Simulation summary

Calculations on SrRu2Ga2C (strontium ruthenium gallium carbide) (P4/mmm, no. 123) with r2SCAN meta-GGA yield an elongation of the Wulff shape of 1, a Wulff shape flatness of 1.18, an area fraction of the dominant facet family in the Wulff shape of 31 %, a surface energy weighted by Wulff facet area fractions of 1.40 J/m^2, a formation energy at a particle size of 5 nm of -0.177 eV atom⁻¹ and an ECS sphericity of 0.95.
Calculations on Cs3GeTe3 (C2/c) with r2SCAN+rVV10 yield an elongation of the Wulff shape of 1.05, a Wulff shape flatness of 1.016, an area fraction of the dominant facet family in the Wulff shape of 33 %, a surface energy weighted by Wulff facet area fractions of 0.28 J/m^2, a formation energy at a particle size of 5 nm of -0.914 eV atom⁻¹ and an ECS sphericity of 0.92.
Calculations on LiCaMgSiN3 (C2/m, no. 12) with r2SCAN+rVV10 yield an elongation of the Wulff shape of 1.16, a Wulff shape flatness of 1.057, an area fraction of the dominant facet family in the Wulff shape of 24 %, a surface energy weighted by Wulff facet area fractions of 1.51 J/m^2, a formation energy at a particle size of 5 nm of -1.109 eV atom⁻¹ and an ECS sphericity of 0.93.
With r2SCAN meta-GGA, we obtain for BaCa2MgSi2O8 (P-3) an elongation of the Wulff shape of 1, a Wulff shape flatness of 1.034, an area fraction of the dominant facet family in the Wulff shape of 32 %, a surface energy weighted by Wulff facet area fractions of 1.14 J/m^2, a formation energy at a particle size of 5 nm of -3.155 eV atom⁻¹ and an ECS sphericity of 0.94.